Computed values

HfTi3In2C2 in P3m1 by DFT-r2SCAN -> 5d-projected electron count per Hf site in the occupied bands 3.0, 3d-projected electron count per Ti site in the occupied bands 2.8, occupied Ti 3d band centre relative to EF -2.19 eV, 5s-projected electron count per In site in the occupied bands 1.2, occupied In 5s band centre relative to EF -5.41 eV, 5p-projected electron count per In site in the occupied bands 2.3
monoclinic InZn2Sc8 in C2/m by DFT-r2SCAN -> 3d-projected electron count per Sc site in the occupied bands 1.9, occupied Sc 3d band centre relative to EF -1.06 eV, 3d-projected electron count per Zn site in the occupied bands 9.9, occupied Zn 3d band centre relative to EF -7.19 eV, 5s-projected electron count per In site in the occupied bands 1.3, occupied In 5s band centre relative to EF -5.75 eV
tetragonal ScCu2Bi2O4Te2 in I4/mmm by r2SCAN+rVV10 -> 5p-projected electron count per Te site in the occupied bands 4.6, occupied Te 5p band centre relative to EF -3.32 eV
orthorhombic RbCuSb2Se4·H2O in Pnma by DFT-r2SCAN -> 5p-projected electron count per Sb site in the occupied bands 2.2, antimony 5p band centre (filled states only, valence band top at zero) -3.73 eV, 2p-projected electron count per O site in the occupied bands 5.0, oxygen 2p band centre (filled states only, valence band top at zero) -6.55 eV, 1s-projected electron count per H site in the occupied bands 0.4, hydrogen 1s band centre (filled states only, valence band top at zero) -9.28 eV